With LDA on r²SCAN+rVV10 geometries, we obtain for the TiN/o-Hf0.5Zr0.5O2/TiN stack in short circuit ((001)-oriented Pca2_1 film, Ti-terminated (111) electrodes) (8 cation planes thick, ordered alloy, rock-salt TiN strained to fit the film, abrupt single-domain model, polarization counted from cubic fluorite, with Hf in place of all the outermost cations at its top interface, polarized toward the top interface) (remark: the same calculation in HSE06 missed its lab check) an electron barrier (interface that the polarization points away from) of 0.72 eV, an electron barrier (interface that the polarization points toward) of 0.85 eV, a hole barrier (interface that the polarization points away from) of 3.29 eV and a hole barrier (interface that the polarization points toward) of 3.16 eV.